1. C54-TiSi2(111) slab with one Sc atom substituted at the Ti site 1.0 Å below its Si-terminated surface, axes a < b < c: RPBE on rescaled rev-vdW-DF2 geometries (remark: the same calculation in rev-vdW-DF2 missed its lab check on pure metals; the clean surface is partly reconstructed) E_sub (Sc replacing Ti, solid Sc and Ti as references) 0.14 eV, energy of the impurity at this site relative to the same kind of site 4.7 Å deep (negative means more stable here) -0.59 eV